Calculated properties

r²SCAN gives TaZn<sub>12</sub> (space group I4/mmm) a V/N of 14.1 Å³ per atom.
r²SCAN gives Fr<sub>3</sub>LiPb<sub>4</sub> (space group Cmcm) a principal component of the electric field gradient at the lithium site of -0.145 ×10²¹ V/m², an asymmetry parameter of the electric field gradient at Li of 0.01, an unsigned quadrupole coupling constant (QCC) of Li of 0.140 MHz and a highest Li NQR frequency of 0.070 MHz.